an O vacancy with added NH near the interface of amorphous HfO2 on amorphous In2O3, 2.0 Å into the amorphous HfO2 from interface 1
functional: TASK
remark: one site in one model; shallow levels aren't counted; the passivant doesn't stay bonded at the defect; the defect moves or rebonds away from this site; a nearby site is lower; a lower state of another sort isn't counted; includes a wider rearrangement of the stack; a more oxidized form may be more stable
energetically favored charge state with the Fermi level at the top of the valence band of amorphous In2O3: 6 e